Simulation summary

At the GAM level, V substituting for Ti in Ba2TiFeO6 in Fm-3m (1 in 4) (remark: doubtful: it includes the strain energy of another functional's geometry) shows a substitution energy of 0.85 eV.
At the DFT-PBEsol level, Sn substituting for In (next to 3 As and 1 Sb) in InAl2As2Sb in Pm (1 in 4) (remark: doubtful) shows a substitution energy of 0.77 eV.
At the r2SCAN+SOC level, tantalum-site platinum (Pt_Ta) (site 2 of 2) in TaIr in Pmma (1 in 12) (remark: doubtful: it includes the strain energy of another functional's geometry) shows a substitution energy of -0.01 eV.
At the rVV10 level, Lu substituting for In in zinc-blende InP in F-43m (1 in 16) (remark: doubtful: it includes the strain energy of another functional's geometry) shows a substitution energy of -1.36 eV.